Calculated properties

RbNaTeBr6 in P312, no. 149 by r2SCAN+rVV10 => formation energy -1.1 eV atom⁻¹
Sc2ZrGa in P4/mmm by DFT-r2SCAN => real dielectric function ε_1(633 nm) -5.8, imaginary permittivity ε″ at 633 nm 19